DFT results

We ran DFT-r2SCAN on tetragonal AlTaO4 (I41md) (remark: doubtful: it includes the strain energy of another functional's geometry) and found that its energy difference ΔE with respect to the C2/m phase is 33.34 meV atom⁻¹.